Calculated properties

compound  symmetry  case  theory  remark  energy of substitution [eV]
Ge6Si3C  I-4m2  N_C defect, 1 in 5  DFT-PBEsol  -  -0.76
2H-WTe2  -  Cl_Te defect, 1 in 16  TM  doubtful: it includes the strain energy of another functional's geometry  0.07
KNaCuAs  P21/m  Cd substituting for Cu, 1 in 8  DFT-HSE06  doubtful: it includes the strain energy of another functional's geometry  1.09
Li2BaCaP2  P-3m1  Sr_Ba defect, 1 in 4  DFT-HSE06  -  0.00
TiTa2Nb5C4  P3m1  W substituting for Ti, 1 in 4  PET-OMat-S (machine-learned potential)  -  0.37
Bi4Ta2O11  P-1  Se_O defect (site 4 of 11), 1 in 22  r2SCAN+D3(BJ)  -  3.49
K2Mg2AsBi  P4mm  Cu_Mg defect, 1 in 8  MACE-MPA-0 (machine-learned potential)  -  1.43
In5GaAs4Sb2  Pmm2  Sn_In defect (site 1 of 5), 1 in 10  r2SCAN+rVV10  doubtful  1.00
D03 Fe3Si  -  Sn_Fe defect (next to 8 Fe), 1 in 24  DFT-r2SCAN  -  3.09
Hf4InN3  P63/mmc  C_N defect (site 2 of 2), 1 in 18  SevenNet-l3i5 (machine-learned potential)  -  1.15
Mo4AlGeC2  P-6m2  Sb_Ge defect, 1 in 4  DFT-r2SCAN  -  0.92
VCo3  Pm-3m  Zn_V defect, 1 in 8  r2SCAN+SOC  -  1.41
In7AlP4As4  Cm  Se_P defect (site 2 of 4), 1 in 12  DFT-PBEsol  doubtful  -0.03
BaGe7P12  R-3  As_P defect (site 1 of 2), 1 in 24  DFT-PBEsol  -  0.12
SrSnO3  Imma  K_Sr defect, 1 in 6  DFT-r2SCAN  -  4.99
InGa3Sb4  Pm  Sn substituting for Ga (site 2 of 3), 1 in 12  DFT-HSE06  doubtful  1.18
Nb2Ni9Cu  P4/mmm  W_Nb defect, 1 in 8  r2SCAN+rVV10+SOC  doubtful: it includes the strain energy of another functional's geometry  0.94
In4BiTe2  I41/amd  Sb substituting for Bi, 1 in 4  DFT-HSE06  -  0.00
In3Ga2AlN6  R3  Cd_Ga defect (site 1 of 2), 1 in 4  DFT-r2SCAN  -  2.96
paramontroseite VO2  -  Pt_V defect, 1 in 8  DFT-HSE06  doubtful: it includes the strain energy of another functional's geometry  6.21
MgSc2Ir  Fm-3m  Mn_Sc defect, 1 in 16  DFT-r2SCAN  -  0.82
TaNb2WS8  Pmm2  P_S defect (next to 1 Nb and 2 Ta), 1 in 16  rVV10  -  2.10
ringwoodite (Mg2SiO4)  -  Te_Mg defect, 1 in 8  DFT-HSE06  -  8.30
D022 TiAl3  -  Hg_Al defect (site 1 of 2), 1 in 27  r2SCAN+rVV10  -  1.36
Ta2Se  P4/nmm  B_Se defect, 1 in 8  DFT-HSE06  doubtful: it includes the strain energy of another functional's geometry  1.25
PdNb2Se6  C2/m  Sb_Se defect (site 2 of 3), 1 in 30  rev-vdW-DF2  doubtful: it includes the strain energy of another functional's geometry  1.53
Ba2TiMoO6  I4/mmm  Cl_O defect, 1 in 18  SCAN+rVV10  doubtful: it includes the strain energy of another functional's geometry  4.02
Au4AgCu2Sn5  P3m1  Ga_Au defect (site 2 of 4), 1 in 12  DFT-r2SCAN  -  0.49
Bi2Te3-type In2Te3  -  Na_In defect, 1 in 14  PET-OMat-S (machine-learned potential)  doubtful: it includes the strain energy of another functional's geometry  -0.18
Ir5Al  Cmmm  Pt_Ir defect (site 1 of 3), 1 in 30  optB88-vdW  doubtful: it includes the strain energy of another functional's geometry  -0.19
Ba2SnTiO6  Fm-3m  Ga substituting for Ti, 1 in 4  DFT-PBEsol  -  6.05
orthorhombic CaGe2O5  -  Te_Ge defect (6-fold site), 1 in 8  DFT-PBEsol  -  3.89